## Ti3Al5 (Pmmm), +2% uniaxial strain along [100]
DFT-r2SCAN results
DOS within ~0.2 eV of EF: 0.546 states/eV per atom

## B2 NiTi
DFT-r2SCAN results
DOS within ~0.2 eV of EF: 1.272 states/eV per atom
average electron speed at the Fermi level: 3.567 10⁵ m/s

## TaNbSe₅ (tantalum niobium selenide) (No. 38), under an applied pressure of 0.5 GPa
DFT-PBEsol results
DOS within ~0.2 eV of EF: 0.579 states/eV per atom

## Ti-Pd-Zn compound TiPd₂Zn (No. 123), (001) plane strained biaxially by +3%, remaining dimensions unchanged
RPBE results
DOS within ~0.2 eV of EF: 0.976 states/eV per atom
average electron speed at the Fermi level: 2.698 10⁵ m/s
E(ε) − E(0): 23.70 meV atom⁻¹
mean biaxial stress (tension positive): 7.493 GPa

## ZrNbSi₂ (zirconium niobium silicide) (No. 47)
DFT (LDA) results
DOS within ~0.2 eV of EF: 0.562 states/eV per atom
average electron speed at the Fermi level: 5.154 10⁵ m/s

## ZrTiPd2Si4 (Pm), +2% biaxial strain in the (100) plane, other dimensions held
DFT-PBEsol results
DOS within ~0.2 eV of EF: 0.309 states/eV per atom
E(ε) − E(0): 10.84 meV atom⁻¹
mean biaxial stress (tension positive): 5.680 GPa

## SnNbTe₄ (tin niobium telluride) (No. 187), under an applied pressure of 4 GPa
rev-vdW-DF2 results
DOS within ~0.2 eV of EF: 0.891 states/eV per atom

## Ce3Ga (Pm-3m), at 0.5 GPa
DFT-PBE results
DOS within ~0.2 eV of EF: 2.923 states/eV per atom
average electron speed at the Fermi level: 1.208 10⁵ m/s

## Sr2ZrRuO6 (I4/m)
optB88-vdW results
DOS within ~0.2 eV of EF: 0.277 states/eV per atom
spin polarisation near the Fermi level: -94.51 %
largest on-site spin moment: 1.351 Bohr magnetons

## Ba-Mn-Bi compound BaMn₂Bi₂ (No. 139), fixed BaMn₂Sb₂ cell
DFT-PBEsol results
remark: doubtful
DOS within ~0.2 eV of EF: 0.189 states/eV per atom

## Ru₃PtNiSi₅ (ruthenium platinum nickel silicide) (No. 99)
optB86b-vdW results
remark: doubtful
DOS within ~0.2 eV of EF: 0.266 states/eV per atom

## Na-Y-Bi compound NaYBi (No. 139), (001) plane strained biaxially by -4.5%, remaining dimensions unchanged
DFT-PBE results
DOS within ~0.2 eV of EF: 0.563 states/eV per atom
E(ε) − E(0): 45.89 meV atom⁻¹
mean biaxial stress (tension positive): -5.673 GPa

## Fe₂PCl, isolated sheet, uniaxially strained by -1% along a shortest lattice vector
LDA (VWN) results
remark: doubtful: the cells may differ in a second way, such as a distortion that only some of them made, so their differences needn't come from the stated change
DOS within ~0.2 eV of EF: 0.813 states/eV per atom
spin polarisation near the Fermi level: -17.89 %
largest on-site spin moment: 2.024 Bohr magnetons

## ZrSi₂ (zirconium silicide) (No. 70)
DFT-PBE results
DOS within ~0.2 eV of EF: 0.334 states/eV per atom

## Hf₃ZrN₄ (hafnium zirconium nitride) (No. 221)
DFT (LDA) results
DOS within ~0.2 eV of EF: 0.309 states/eV per atom

## rutile-type RuO₂, (001) plane strained biaxially by +2.4%, remaining dimensions unchanged
DFT-r2SCAN results
DOS within ~0.2 eV of EF: 0.548 states/eV per atom

## Ta₂S₅ (tantalum sulfide) (No. 139)
DFT-r2SCAN results
DOS within ~0.2 eV of EF: 0.411 states/eV per atom
ΔE relative to C2/m: 196.0 meV atom⁻¹

## GaBNP (Pm)
DFT-r2SCAN results
DOS within ~0.2 eV of EF: 0.051 states/eV per atom

## Al-Li compound AlLi (No. 187)
PBE+D3 results
DOS within ~0.2 eV of EF: 0.265 states/eV per atom
average electron speed at the Fermi level: 9.387 10⁵ m/s

## cubic ReO3 (Pm-3m), at 15 GPa
AM05 results
remark: doubtful
DOS within ~0.2 eV of EF: 0.203 states/eV per atom

## Sn₅Ge₃ (tin germanide) (No. 215), -2.4% (001) biaxial strain
LAK results
DOS within ~0.2 eV of EF: 0.012 states/eV per atom

## Co-Cu-Pt-Al compound Co₂CuPtAl₄ (No. 1), -0.8% strain applied along the [001] axis
DFT-r2SCAN results
DOS within ~0.2 eV of EF: 0.647 states/eV per atom
E(ε) − E(0): 0.530 meV atom⁻¹
uniaxial stress (tension positive): -1.665 GPa

## Cu2MgHfSe4 (P-3m1)
DFT-PBE results
DOS within ~0.2 eV of EF: 0.454 states/eV per atom

## KYCuO3 (Imm2)
DFT (LDA) results
DOS within ~0.2 eV of EF: 0.159 states/eV per atom